According to TASK, SrB2PtO6 (R-3) (-3.6% biaxial strain in the (0001) plane) has a hole conductivity effective mass (directional harmonic mean) of 2.652 m_0.